optB86b-vdW predicts that NaInBr2 (space group Cmcm) has a net magnetic moment of 0.0 μB per atom.
r2SCAN predicts that tetragonal AgCdAl8 (space group P4mm, tetragonal) has a net magnetic moment of 0.0 μB per atom.
r2SCAN predicts that orthorhombic IrCuAl2 (space group Cmme, orthorhombic) has a net magnetic moment of 0.0 μB per atom.
r2SCAN gives NiThS2 (space group P3m1) a net magnetic moment of 0.0 μB per atom.
r²SCAN+rVV10 predicts that monoclinic Ra2LaI4Br3 (space group P21, monoclinic) has a net magnetic moment of 0.0 μB per atom.
r2SCAN gives NaLi4N (space group R-3m) a net magnetic moment of 0.0 μB per atom.
r2SCAN predicts that Li2AuSn (space group F-43m) has a net magnetic moment of 0.0 μB per atom.
r2SCAN gives BeMoO4 (space group I-4) a net magnetic moment of 0.0 μB per atom.
r²SCAN+rVV10 gives NbSiAs (space group P4/nmm) a net magnetic moment of 0.0 μB per atom.
HSE06 predicts that monoclinic MgTeO4 (space group P2/c, monoclinic) has a net magnetic moment of 0.0 μB per atom.
PBE gives tetragonal LuZn3Sn (space group I4mm, tetragonal) a net magnetic moment of 0.0 μB per atom.
r2SCAN gives Ca5Sb2O2 (space group Pbam) a net magnetic moment of 0.0 μB per atom.